DFT results

PBE run on AgNaCl2 [R-3m, #166] finished: electron effective mass = 0.36 mₑ
GLLB-SC run on MgCd4ZnS6 [P3m1, #156], +2.4% (10-10) biaxial strain finished: electron effective mass = 0.20 mₑ
PBEsol run on ordered AlP0.25As0.5Sb0.25 [Pmm2, #25], +2% (001) biaxial strain finished: electron effective mass = 0.28 mₑ
r2SCAN run on ordered LuTa0.5Nb0.5O4 [P2, #3] (remark: doubtful) finished: electron effective mass = 4.47 mₑ
PBEsol run on In3Al3P2As4 [Cm, #8] finished: electron effective mass = 0.07 mₑ
PBE+D3(BJ) run on ordered Se1.5S5.5As [P-1, #2], uniaxial strain ε = +0.8% along [001] (remark: doubtful) finished: electron effective mass = 0.57 mₑ
rSCAN run on ordered GaP0.25As0.5Sb0.25 [Cm, #8] finished: electron effective mass = 0.07 mₑ
rev-vdW-DF2 run on ordered Mo0.5W0.5Te2 [C2/m, #12], uniaxial strain ε = +1.2% along [010] (remark: doubtful) finished: electron effective mass = 0.51 mₑ
LDA run on AuCl, sheet, on the lattice of AuBr finished: electron effective mass = 2.87 mₑ
PBEsol run on ordered Sn0.75Si0.25O2 [P2, #3] finished: electron effective mass = 0.21 mₑ
BLYP run on SnTi3S8 [P-4, #81], in the SnTi3Se8 lattice (remark: doubtful: it relaxed to a cell whose proportions differ from the given one's by over 8%) finished: electron effective mass = 2.13 mₑ
PBE run on ordered Pb4CdS2.5Te2.5 [Cm, #8], uniaxial strain ε = -1% along [100] finished: electron effective mass = 0.26 mₑ
PBE run on Al3InN4 [Pm-3m], at 9 GPa finished: electron effective mass = 0.37 mₑ
RPBE+D3 run on AgBiCl4, nanosheet, in the NaBiCl4 lattice (remark: doubtful) finished: electron effective mass = 0.60 mₑ
LDA run on CsRb3Se6 [Cm], -4.5% biaxial strain in the (001) plane, other dimensions held finished: electron effective mass = 0.54 mₑ
mBJ run on LiAu7O4 [C2/m, #12] finished: electron effective mass = 1.17 mₑ
revPBE run on monoclinic zirconia [P21/c, #14] finished: electron effective mass = 1.44 mₑ
PBEsol run on Y3GaAl2N6 [P3m1, #156] finished: electron effective mass = 0.25 mₑ
AM05 run on lead scandium niobate [Amm2, #38] (remark: doubtful) finished: electron effective mass = 0.94 mₑ
PBEsol run on Ga5PAs4 [R3m], +1.5% biaxial strain in the (0001) plane finished: electron effective mass = 0.03 mₑ
PBE run on ScYAl2O6 [P-3m1, #164], -2% (0001) biaxial strain finished: electron effective mass = 0.43 mₑ
GLLB-SC run on W2S3Se [P3m1], +2% uniaxial strain along [11-20] (remark: doubtful) finished: electron effective mass = 0.44 mₑ
PBEsol run on PbGeSiO6 [P2] finished: electron effective mass = 0.75 mₑ
GLLB-SC run on PbCdBr4 [P2/m, #10] finished: electron effective mass = 0.92 mₑ